Simulation summary

orthorhombic lanthanum tantalate, Bi replacing Ta, site fraction 1/4 by AM05 → computed widest gap near the Fermi level 2.473 eV, computed gap between filled and empty levels 2.473 eV